* CsNb(PO4)2 [C2/m, no. 12]: r2SCAN E_form -2.62 eV per atom